Computed values

DFT (PBEsol) gives Zr-doped wurtzite Al$_{0.75}$Sc$_{0.25}$N with Zr on 6.25% of cation sites and charge-compensating vacancies on 2.08% of cation sites ((0001) film at -3% biaxial strain, one quasi-random Al32Sc12Zr3N48 cell, uniform polarization reversal through the layered hexagonal structure) (remark: the same calculation in r2SCAN+rVV10 missed its lab check; real films switch at far lower fields) an intrinsic coercive field from the path's steepest slope (forward) of 28.2 MV/cm and an intrinsic coercive field from the path's steepest slope (backward) of 28.3 MV/cm.

RPBE on r2SCAN geometries predicts that interstitial Cd in Ti5Si3 in P63/mcm (remark: not checked against measurements; it pushes an atom of Si off its site) has a solution energy (against bulk Cd) of 2.43 eV.

transition-state theory on RPBE//r2SCAN+rVV10 gives the etch step (*Ge)(*Si)(*SiF)GeF + HF(g) → (*Ge)(*Si)GeF2 + *SiHF (HF breaking the Ge-Si dimer bond) on fluorine-passivated Si$_{0.5}$Ge$_{0.5}$(100)-2×1 surface with a single F bonded to every dimer atom (at the Ge that starts bonded to F at 1.75, Si at 2.40, Si at 2.47 and Ge at 2.44 Å, whose 2.47 Å bond breaks, 1.22 nm² cell) (remark: r2SCAN+rVV10 missed its lab check on barriers; one random arrangement of the alloy) a log10 of the rate of crossing the barrier in s⁻¹ (from the gas at 1 Torr, per free site, 25 °C) of -21.1, a log10 of the rate of crossing the barrier in s⁻¹ (from the gas at 1 Torr, per free site, 250 °C) of -10.7 and a log10 of the rate of crossing the barrier in s⁻¹ (from the gas at 1 Torr, per free site, 600 °C) of -5.1.

rev-vdW-DF2 gives an ordered monolayer of the amine C10H6F17N (R-NH2 → RNH2*, R = 1H,1H,2H,2H-perfluorodecyl) on (0001) face of bare cobalt (3.81 molecules per nm², 2 per cell) a number of gauche bonds in the tails of 0 per cell, a mean number of bonds to the surface of 1 per molecule and a mean bond length from the molecule's N to the surface's Co of 2.12 Å.

PBE0-D3(BJ)//ωB97X-D3(BJ) gives the gas-phase silylation Sb(N(CH3)2)3 + SiH4 → Sb(N(CH3)2)2(SiH3) + HN(CH3)2 (remark: not checked against measurements) an activation enthalpy at 298 K (from separated reactants, singlet path) of 96.7 kJ/mol.

binary-encounter-Bethe (BEB) theory on G0W0 levels//ωB97X-D3(BJ) gives gaseous RuMe(CO)2 (name: dicarbonyl(methyl)ruthenium) (remark: not checked against measurements) a total electron-impact ionization cross section at 10 eV of 0.339 Å², a total electron-impact ionization cross section at 12 eV of 1.34 Å², a total electron-impact ionization cross section at 15 eV of 2.91 Å², a total electron-impact ionization cross section at 20 eV of 6.15 Å², a total electron-impact ionization cross section at 30 eV of 10.9 Å² and a total electron-impact ionization cross section at 50 eV of 14.9 Å².

RPBE on rescaled r2SCAN geometries gives a free-standing 1.88 nm thick (110) film of cubic PtAl$_{2}$ in No. 225 (9 atomic layers, 300 K, current along [001]) (remark: not checked against measurements) a ballistic conductance per width (Fermi level shifted by -0.2 eV) of 18.5 G₀/nm, a ballistic conductance per width (Fermi level shifted by -0.1 eV) of 17.9 G₀/nm, a ballistic conductance per width (Fermi level shifted by +0.1 eV) of 16.8 G₀/nm and a ballistic conductance per width (Fermi level shifted by +0.2 eV) of 16.7 G₀/nm.

optB88-vdW//rev-vdW-DF2 predicts that AlBr$_{2}$Cl* → AlBr$_{2}$* + Cl* over the clean Al-terminated D023-ZrAl$_{3}$(110) surface (remark: the same calculation in rev-vdW-DF2 missed its lab check) has an activation barrier from the adsorbed reactant of 0.11 eV and an energy of the transition state relative to the gas-phase reactant of -2.19 eV.

hybrid DFT (HSE06) predicts that H at an interstitial site paired with a B-on-Si substitution (H$_\text{i}$–B$_\text{Si}$) in tetragonal HfSiO$_{4}$ in No. 141 (charge +1, spin 1/2, about C1 symmetry, nucleus: O with 1 B at 1.42 Å and 2 Hf at 2.15 to 2.22 Å, 2.49 Å from the atom with the most spin) has an isotropic ¹⁷O hyperfine coupling a of -4.06 MHz, an axial ¹⁷O hyperfine coupling b (A∥ = a + 2b) of -7.21 MHz, a quadrupole coupling eQVzz/h of ¹⁷O of -4.10 MHz, a field-gradient asymmetry η of 0.63, a net spin on the atom (in its Voronoi cell) of 0.039 electrons and a net s spin on the atom (in its PAW sphere) of 0.001 electrons.

PBEsol on r2SCAN geometries predicts that Hf diffusing by the vacancy mechanism in hexagonal NbSi$_{2}$ in No. 180 (on Nb's site, paired with a vacancy of Nb) (remark: not checked against measurements; an upper bound; activation energies built on it missed their lab check) has a migration barrier (along [001]) of 4.95 eV, a upper bound on the migration barrier (in all three dimensions) of 5.16 eV and a top of the highest hop in which the guest moves (above the lowest guest-vacancy pair) of 4.22 eV.

HSE06 on r2SCAN geometries predicts that an O atom (bonded to 3 In and 1 Ga; 3.56 Å from the defect) at interstitial H (charge +1; as a hydroxyl; nearest metals In at 2.6 Å, In at 2.7 Å, In at 2.7 Å, Ga at 2.8 Å and In at 3.0 Å) in In-Ga-Zn oxide (amorphous, 3:2:1 metal atomic ratio) (remark: such values missed their lab check; a learned potential made the glass) has a quadrupole coupling C_Q of ¹⁷O of -4.11 MHz.

DFT (PBEsol) gives randomly placed Al vacancies in hexagonal Ti$_{3}$Al in No. 194 (6.2 per 100 lattice sites, or 25% of the Al sites) (remark: the lattice partly rebuilt itself on relaxing; a cell changed shape, which a film might not allow; not fully relaxed) a shortest distance from Al to the nearest Al of 3.27 Å, a shortest distance from Al to the nearest Ti of 2.60 Å and a shortest distance from Ti to the nearest Ti of 2.38 Å.

PBEsol ΔSCF on HSE06 geometries predicts that an O atom (bonded to 1 Si at 1.63 Å and 1 Hf at 2.08 Å with an angle of 131°; 2.0 Å from the defect's centre; 0.9 Å into the amorphous HfO2 from the interface) at a Si vacancy (charge 0; 0.4 Å into the Si from the interface) in a stack of HfO$_{2}$ film on the Si(001) substrate (remark: atoms' shifts narrowly missed their lab check; one small model of the interface) has a core-level O 1s binding-energy shift (relative to the same atom without the defect) of -1.50 eV, an initial-state part of the O 1s shift (relative to the same atom without the defect) of -1.38 eV and a final-state (screening) part of the O 1s shift (relative to the same atom without the defect) of -0.12 eV.

r2SCAN+rVV10 gives the reaction Sb2(g) → Sb2* (adsorption of a growth species) on InP (001) 2x2 with H surface termination (one H on each dimer, 1.39 nm² cell) a shortest bond from the adsorbed Sb to the surface's In of 3.00 Å and a shortest bond from the adsorbed Sb to the surface's P of 2.54 Å.

hybrid DFT (HSE06) predicts that an Ir-on-B substitution (IrB) in monoclinic Al$_{7}$BN$_{8}$ in No. 8 (an ordered alloy) has a distance from the Ir atom to its nearest neighbour, N (charge -4) of 2.20 Å and a displacement of the Ir atom from the lattice site (charge -4) of 0.76 Å.

DFT (r2SCAN) predicts that an Al vacancy near the interface of pseudomorphic Al0.5Ga0.5N on GaN(0001) (1.6 Å into the Al0.5Ga0.5N from interface 1, the Ga face, (0001), of GaN against Al0.5Ga0.5N, at a site bonded to 4 N) (remark: one site in one model; shallow levels aren't counted; the defect moves or rebonds away from this site) has a stable charge with the Fermi level at the VBM of GaN of 3 e and a stable charge with the Fermi level at the CBM of GaN of -3 e.